Task: estimate the ωB97M-V//ωB97X-D3(BJ) result for the gas-phase dissociation HfCl3(NHtBu) → HfCl2(NHtBu) + Cl (remark: not checked against measurements).
Answer: dissociation energy at 0 K 5.34 eV

Task: estimate the harmonic transition-state theory on RPBE//rev-vdW-DF2 result for dissociation of adsorbed Rh(CF3C(O)CC(CF3)O) into Rh* and CF3C(O)CC(CF3)O* on Rh(211) (remark: an earlier saddle may be higher).
Answer: log10 of the forward rate constant in s⁻¹ at 200 °C 1.6, log10 of the forward rate constant in s⁻¹ at 300 °C 3.5, log10 of the forward rate constant in s⁻¹ at 400 °C 4.8 and lg(k_rev/s⁻¹) at 300 °C, site-normalised, unit coverages 13.1

Q: What does r2SCAN give for a substitutional fluorine impurity (F_O) in low-density (5.24 g cm⁻³) amorphous InGaZnO4 (net charge +1, threefold-coordinated fluoride, F–Ga distance 1.89 Å, F–In distances 2.36 and 2.51 Å) (remark: a learned potential made the glass)?
A: The highest harmonic vibrational frequency of the defect atoms (host fixed) is 430 1/cm and the Bader charge of that F is -0.80 e.

Q: What does r2SCAN on r2SCAN+rVV10 geometries give for a C atom (bonded to H, 2 C and Zr; one of 5 alike) of intact adsorbed ZrCp(NMe2)3 on OH-terminated m-HfO2(-111) (terminal OH: 2.3 nm⁻², bridging OH: 2.3 nm⁻²) (surface coverage 0.76 nm⁻²)?
A: The Bader atomic charge q(C) in the electronic ground state is -0.22 e, the Q_Bader of C (final state, incl. core-hole charge) is -1.28 e, the core-hole-induced increase in the adsorbate's Bader electron count (overestimates CT) is 0.10 and the CLS_max − CLS_min for C 1s over like atoms (initial state) is 0.24 eV.

Task: estimate the PBEsol result for rutile TiO2 with 1 Sn for Ti in 8 formula units ((001) film at -2% biaxial strain, space group C2/m, the ideal rutile cell's axes a ≤ b, single domain at 0 K and fixed strain) (remark: the same calculation in r2SCAN+rVV10 missed its lab check; functionals give different space groups; undoped rutile TiO2 comes out much too soft).
Answer: through-thickness large-signal dielectric constant κ for a ±1 MV/cm field swing 214, change in out-of-plane polarization from 0 to 1 MV/cm 18.82 μC cm⁻² and energy stored per unit volume at a through-thickness field of 1 MV/cm 7.25 J/cm³

Q: What does ωB97M-V//ωB97X-D3(BJ) give for the gas-phase dissociation PtCp(OH)⁻ (rearranged) → Pt(OH) + Cp⁻ (remark: not checked against measurements)?
A: The dissociation energy at 0 K is 3.10 eV.

Task: estimate the r2SCAN-D4//PBE0-D3(BJ) result for the gas-phase reaction [Sr(Me-amd)2]2 → 2 Sr(Me-amd)2 (Me-amd: N,N'-dimethylacetamidinato) (remark: not checked against measurements).
Answer: ΔH_diss at 298 K 181.5 kJ mol⁻¹

Task: estimate the RPBE//rev-vdW-DF2 result for Ir(111) with adsorbed CH2COH (remark: the same calculation in rev-vdW-DF2 missed its lab check).
Answer: ΔEf (vs. CH4(g), H2O(g), H2(g)) 2.60 eV

Q: What does HSE06 on r2SCAN geometries give for a Ga atom (neighbours O at 1.81, 1.85 and 1.85 Å; nearest metal In at 2.83 Å; 2.79 Å from the defect) with the most spin in its sphere at an O vacancy holding one H (charge 0; as H on metal; the missing O was bonded to 2 Ga and 1 Zn; nearest metals Ga at 1.7 Å, Zn at 2.0 Å, Ga at 2.8 Å, Ga at 3.3 Å and Ga at 3.3 Å) in amorphous multicomponent oxide with In, Ga and Zn cations in a mole ratio of 1:3:2 (remark: a learned potential made the glass; it may ionize in a larger cell; this form is never the stable one in HSE06)?
A: The integrated s spin density within the atom's PAW sphere is 0.101 electrons, the α minus β p-electron population in the atom's PAW sphere is 0.094 electrons and the local d spin magnetization in the PAW sphere is 0.011 electrons.

Task: estimate the ωB97M(2)//PBE0-D3(BJ) result for gaseous MoOI2.
Answer: energy of the broken-symmetry singlet relative to the triplet 28.3 kJ/mol

Task: estimate the r2SCAN result for Ti-doped Σ5 (310)[001] symmetric tilt grain boundary in fcc Cu (with 1.24 solute atoms per square nanometre) (remark: this method missed its lab check).
Answer: segregation energy at the most favorable segregation site, referenced to the lowest-energy bulk Cu site (negative means segregation is favorable) -0.82 eV

Task: estimate the r2SCAN on HSE06 geometries result for the Sc(i) defect in diamond cubic Si (Fd-3m) (spin-3/2 center with charge 0 and near-Td symmetry) (remark: the ground state is unsure; sensitive to the k-mesh).
Answer: summed spin population Σρ(Sc) 0.62 electrons and summed spin population Σρ(Si) 2.38 electrons